DFT results

formula  system  theory  remark  binding energy Eb of the oxygen 1s level with respect to the vacuum level of the surface without adsorbates (calibrated to one measured line) [eV]  oxygen 1s core-electron binding energy shift (ΔCEBE) from the same level in the substrate [eV]
α-cristobalite SiO2(101) surface carrying 4.9 Si-H per nm²  O atom (in HO2; bonded to O, and to Si of the surface) of reacted O2 (turned into HO2 (with H from the slab, on Si)), coverage = 0.61/nm2  PBEsol ΔSCF on r²SCAN+rVV10 geometries  its lab check passed, but had no case like this; other products may be lower; less sure, as electrons probably drifted into a level that the hole pulls down  539.01  1.31
fluorinated monoclinic HfO2(-111), with 18.3 F per nm²  surface O atom (bonded to 3 Hf; 3.1 Å below the adsorbate-free surface's top heavy atom) beside intact adsorbed Si(OEt)4, coverage 0.76 per nm²  HSE06 ΔSCF on r²SCAN+rVV10 geometries  its lab check passed, but had no case like this; the surface is metastable, as it has a lower form; a bond of the surface opens  537.91  -0.04